| Formula | Symmetry | Method | Atomic volume [A^3/atom] |
|---|---|---|---|
| Sr3Mg2In4 | C2/m, monoclinic | r²SCAN | 31 |
| MgV3(P2O7)2 | P21/c, monoclinic | r2SCAN+U | 11 |
| CaCoBN | P4/nmm, tetragonal | r²SCAN | 12 |
| Ba3Pt4Sn4 | Immm | r²SCAN | 28 |
| Zr3FeZn2 | Cmmm, orthorhombic | r²SCAN | 18 |
| Tl2CuCrBr6 | Fm-3m | r2SCAN+U+rVV10 | 27 |
| TiCoB | Pnma, orthorhombic | r²SCAN | 10 |
| NbBr2Cl2 | Immm, orthorhombic | r2SCAN+rVV10 | 27 |
| NaMgCo2F8 | Cmmm, orthorhombic | r2SCAN+U | 12 |
| LiIrGe | P4/nmm, tetragonal | r²SCAN | 17 |
| LiLa4AgO8 | Cmmm, orthorhombic | r²SCAN | 15 |
| Mg3Ir2Al7 | C2/c, monoclinic | r²SCAN | 18 |